crystal & system & method & remark & initial-state C 1s core-level binding-energy shift relative to the perfect crystal, averaged over 3 atoms 2.0 Å from the defect center [eV] & initial-state C 1s core-level binding-energy shift relative to the perfect crystal, averaged over 3 atoms 2.2 Å from the defect center [eV] & initial-state C 1s core-level binding-energy shift relative to the perfect crystal, averaged over 5 atoms 2.7 Å from the defect center [eV] & initial-state C 1s core-level binding-energy shift relative to the perfect crystal, averaged over 3 atoms 3.1 Å from the defect center [eV] & initial-state C 1s core-level binding-energy shift relative to the perfect crystal, averaged over 2 atoms 3.4 Å from the defect center [eV] \\
\hline
cubic diamond (C) & sulfur on a lattice site next to beryllium on a lattice site, q = 0 & r²SCAN & such values missed their lab check; one k-point can split like atoms by about 0.3 eV & -2.20 & 0.92 & 0.38 & -0.36 & 0.51 \\